C6H6AgNO2 (P21/c)
functional: r²SCAN+rVV10
minimum carbon–hydrogen bond distance d_min: 1.09 Å
minimum carbon–nitrogen bond distance d_min: 1.16 Å
minimum carbon–oxygen bond distance d_min: 1.25 Å
first-neighbor distance r(C–C): 1.40 Å
minimum silver–nitrogen bond distance d_min: 2.12 Å

HfTi₂Te₆ (#162)
functional: r²SCAN+rVV10
minimum titanium–tellurium bond distance d_min: 2.78 Å
minimum hafnium–tellurium bond distance d_min: 2.85 Å

Fe₅B₃ (#140)
functional: r2SCAN
first-neighbor distance r(B–B): 1.80 Å
minimum iron–boron bond distance d_min: 2.15 Å

CrGeIrO₆ (#102)
functional: r²SCAN+U
minimum germanium–oxygen bond distance d_min: 1.90 Å
minimum chromium–oxygen bond distance d_min: 1.94 Å
minimum iridium–oxygen bond distance d_min: 1.94 Å

PbZnCoF₆ (#163)
functional: r²SCAN+U
minimum zinc–fluorine bond distance d_min: 2.03 Å
minimum cobalt–fluorine bond distance d_min: 2.04 Å
minimum lead–fluorine bond distance d_min: 2.47 Å

Ba3Sr3InGa2 (P-62m)
functional: r2SCAN
minimum strontium–gallium bond distance d_min: 3.23 Å
minimum barium–indium bond distance d_min: 3.61 Å

BaIr4Sn6 (I-42m)
functional: r2SCAN
minimum iridium–tin bond distance d_min: 2.61 Å
minimum barium–iridium bond distance d_min: 3.36 Å

KNaCuP₂O₇ (#14)
functional: r2SCAN
minimum phosphorus–oxygen bond distance d_min: 1.49 Å
minimum copper–oxygen bond distance d_min: 1.93 Å
minimum sodium–oxygen bond distance d_min: 2.28 Å
minimum potassium–oxygen bond distance d_min: 2.70 Å